- an O vacancy holding one H in amorphous InGaZnO4 (cooled at 270 K/ps), charge -1, with H bonded to Ga at 1.68 Å, Zn at 1.79 Å, and 2.38 Å from the nearest O: r2SCAN (remark: a learned potential made the glass; this method's wavenumbers just missed their lab check) highest-frequency H vibrational mode (harmonic) 1544 cm^-1, q_Bader(H) -0.47 e